DFT results

Cd2SSe (Cc) by SevenNet-0 (machine-learned potential) → ΔH_f -0.63 eV per atom
ScSbTe3, sheet by PET-MAD-S 1.6 (machine-learned potential) → ΔH_f -0.77 eV per atom
GaIn2Sb3 (P-3m1) by SevenNet-l3i5 (machine-learned potential) → ΔH_f 0.01 eV per atom
ordered AlP0.75As0.25 (P-4m2) by AM05 → ΔH_f -0.50 eV per atom
MoNbSeTe3 (P3m1) by r2SCAN (remark: doubtful: it includes the strain energy of another functional's geometry) → ΔH_f -0.49 eV per atom
Ni9Mg5P7 (P-6) by PBE → ΔH_f -0.60 eV per atom
FeMn3P4 (Pm) by MS2 (remark: doubtful: it includes the strain energy of another functional's geometry) → ΔH_f -0.55 eV per atom
VLi2Te2 (P-4m2) by PBE → ΔH_f -0.55 eV per atom
Ge2ZrSiO6 (Amm2) by PBE → ΔH_f -2.15 eV per atom
BiPt2Y2Sb (R3m) by PBEsol → ΔH_f -1.15 eV per atom
NbBiPb2O6 (Amm2) by PBE → ΔH_f -1.68 eV per atom
ordered Sn0.5Si1.5GeC (Pm) by r2SCAN (remark: doubtful: it includes the strain energy of another functional's geometry) → ΔH_f 0.23 eV per atom
ordered SnReS3.5Se0.5 (P3m1) by optB88-vdW (remark: doubtful: it includes the strain energy of another functional's geometry) → ΔH_f -0.26 eV per atom
Ag6O2ClI (P4/mmm) by PBE → ΔH_f -0.12 eV per atom
MnLaSO6 (C2/c) by PBE+U → ΔH_f -2.27 eV per atom
MnHf3 (P4/mmm) by PBEsol (remark: doubtful: it includes the strain energy of another functional's geometry) → ΔH_f -0.03 eV per atom
ReSTe (F-43m) by PET-MAD-S 1.6 (machine-learned potential) → ΔH_f -0.47 eV per atom
SnZrS4 (P3m1) by PET-OMat-S+D3(BJ) (machine-learned potential) → ΔH_f -1.11 eV per atom
Ba2O3 (I41md) by r2SCAN → ΔH_f -2.27 eV per atom
Mo2NaO4 (Fd-3m) by LDA (remark: not the ground state; doubtful: it includes the strain energy of another functional's geometry) → ΔH_f -1.85 eV per atom
Zn6SSe5 (R3) by PBEsol → ΔH_f -0.69 eV per atom
Sb10S3 (R-3m) by vdW-DF-C09 → ΔH_f -0.16 eV per atom
GeSi3O8 (P3m1) by MACE-MPA-0 (machine-learned potential) → ΔH_f -2.64 eV per atom
In3AlN4 (P3m1) by LDA (remark: doubtful: it includes the strain energy of another functional's geometry) → ΔH_f -0.47 eV per atom
TiNi6Al (P4/mmm) by MACE-MPA-0 (machine-learned potential) → ΔH_f -0.47 eV per atom
YScO3 (R3c) by SevenNet-l3i5 (machine-learned potential) → ΔH_f -3.52 eV per atom
WSnSe4 (Pmn21) by LDA (remark: doubtful: it includes the strain energy of another functional's geometry) → ΔH_f -0.27 eV per atom
PbAlZr4 (P-6m2) by rSCAN (remark: doubtful: it includes the strain energy of another functional's geometry) → ΔH_f -0.35 eV per atom
AuCoSi2 (Pmn21) by SevenNet-l3i5 (machine-learned potential) → ΔH_f -0.10 eV per atom
ordered GeSc2Se1.5Te2.5 (R3m) by rev-vdW-DF2 → ΔH_f -1.00 eV per atom
PbBaBr6 (R-3m) by PBEsol → ΔH_f -1.20 eV per atom
NiPtRu2Si4 (Pm) by r2SCAN (remark: doubtful: it includes the strain energy of another functional's geometry) → ΔH_f -0.63 eV per atom